First-principles data

crystal  system  functional  remark  result
the aqueous cleavage of the Ti-N bond of Ti(OH)3-NHTi(OH)3 (a cluster model of the oxidised surface of a nitride of Ti) by H3PO4  3 further explicit waters, etchant at 1 mol/L, a path on which the metal first binds the new group  r2SCAN-D4/SMD//B3LYP-D4  this method missed its lab check; includes the metal's uptake of water; the metal may hold too few waters; forms with a further bridge, which can be much lower, were left out  Gibbs energy change ΔG for forming the prereaction complex from the separated reactants at 25 °C -30.7 kJ mol⁻¹; ΔG‡(TS1) vs. separated reactants (Ti–O formation, 25 °C) -16.2 kJ mol⁻¹; ΔG(INT) relative to isolated reactants (bond unbroken, new metal-bound group other than H₂O, T = 25 °C) -68.2 kJ mol⁻¹; Gibbs free energy change ΔG on going from the separated reactants to the second TS (Ti–N scission) at 25 °C -38.2 kJ mol⁻¹; ΔG of the product complex vs. separated reactants (25 °C) -93.6 kJ mol⁻¹
the aqueous oxidation of the Si-Si bond of Si(SiH3)(NH2)(OH)-SiH3 (a cluster model of silicon with nitrogen) by H2O2  3 further explicit waters, etchant at 1 mol/L, multistep oxidation  DLPNO-CCSD(T)/CBS//B3LYP-D4 plus ωB97M-V/SMD solvation  this method missed its lab check  Gibbs energy change ΔG for forming the prereaction complex from the separated reactants at 25 °C 37.3 kJ mol⁻¹; Gibbs energy change at 25 °C on going from the separated reactants to transition state 1 (Si-O formation accompanied by 4 H transfers) 83.4 kJ mol⁻¹; Gibbs free energy of the intermediate (adduct) relative to the separated reactants at 25 °C -2.4 kJ mol⁻¹; relative Gibbs energy of TS2 at 25 °C (forming Si-O, breaking Si-Si and O-O, transferring H, separated reactants = 0) 38.7 kJ mol⁻¹; ΔG of the product complex vs. separated reactants (25 °C) -542.8 kJ mol⁻¹
hydrolysis of the Ge-Ge bond in GeH2(GeH3)-GeH3 (a cluster model of germanium) in aqueous solution  direct mechanism in pure water, no adduct, 3 extra explicit H2O  DLPNO-CCSD(T)/CBS//B3LYP-D4 plus ωB97M-V/SMD solvation  this method missed its lab check  Gibbs energy change ΔG for forming the prereaction complex from the separated reactants at 25 °C 23.5 kJ mol⁻¹; Gibbs free energy of the intermediate (bond cleaved, new group on the central atom) relative to the separated reactants at 25 °C 167.9 kJ mol⁻¹; ΔG of the product complex vs. separated reactants (25 °C) 45.5 kJ mol⁻¹
aqueous cleavage of the Ti-O bond of Ti(OH)3-OSi(OH)3 (a cluster model of a silicate of Ti) by acid hydrolysis with H3O⁺  1 M etchant, +3 explicit H2O, hydrolytic cleavage  LC-ωPBE-D3(BJ)/SMD//B3LYP-D4  this method missed its lab check; includes the metal's uptake of water; the metal may hold too few waters; forms with a further bridge, which can be much lower, were left out  Gibbs energy change ΔG for forming the prereaction complex from the separated reactants at 25 °C 6.1 kJ mol⁻¹; Gibbs free energy of activation for Ti–O bond cleavage at 25 °C relative to the separated reactants 38.2 kJ mol⁻¹; ΔG of the product complex vs. separated reactants (25 °C) 25.3 kJ mol⁻¹